DFT results

LAK ΔSCF on r²SCAN geometries run on low-density amorphous InGaZnO4 (4.75 g/cm³), O atom (of a hydroxyl; neighbours Ga at 2.04 Å (which has 5 O), In at 2.26 Å (5 O), In at 2.42 Å (6 O); H at 0.976 Å; 0.98 Å from the defect) at interstitial H (charge +1; as a hydroxyl; nearest metals Ga at 2.5 Å, In at 2.8 Å, In at 2.9 Å, In at 3.0 Å and In at 3.0 Å) (remark: a learned potential made the glass; includes a lasting rearrangement of the glass; without the cell's charged background, about 0.2 eV higher per unit of positive charge) finished: core-level O 1s binding-energy shift (relative to its element's mean in the defect-free film) = 1.41 eV